Simulation summary

At the HSE level, Mg₆SeS₅ [P6̄2m] shows a theoretical band gap of 4.20 eV. At the GGA-PBEsol level, MnRhPtZn [F-43m] (remark: without LO-TO splitting) shows a highest-frequency Γ mode without LO–TO splitting of 231 cm⁻¹. At the PET-OMAD-S (machine-learned potential) level, Al₂Se₂Te [Immm] shows a formation enthalpy of -0.57 eV/atom. According to GGA-PBEsol, Cd₂SeTe [P3m1] has an incompressibility of 46 GPa.